Li$_{6}$PBi [P$\bar{6}$m2] (under biaxial strain of -1.5% in the (0001) plane) was studied in DFT (PBE), where its mean atomic volume equals 17.5 A^3/atom.
MgI$_{2}$ [R$\bar{3}$m] (under biaxial strain of +1.5% in the (0001) plane) was studied in PBEsol+D3(BJ), where its E(ε) − E(0) equals 2.781 meV atom⁻¹ and its mean in-plane stress (negative in compression) equals 0.913 GPa.
MgZnO2 [P-4m2] was studied in DFT (PBEsol) (remark: doubtful: it includes the strain energy of another functional's geometry), where its E$_{f}$ equals -2.04 eV per atom.
Within PET-OMat-S (machine-learned potential), cubic perovskite cesium cadmium fluoride (+2% equibiaxial strain in (111)) is found to have a mean atomic volume of 19.4 A^3/atom.